First-principles data

Li2Mn2GeO5 (space group Pnma) was studied in DFT (r2SCAN), where its largest atomic magnetic moment equals 3.94 Bohr magnetons, its μ_0M equals 0.00 T and its min(E_non-FM) − E_FM equals -119 meV per magnetic atom. Within DFT (r2SCAN), MoIr (space group I41/amd) (spin-unpolarized) is found to have a density of 16.14 g cm⁻³, an E_coh per atom of 6.56 eV per atom and a density of states at the Fermi level of 0.853 per eV per atom.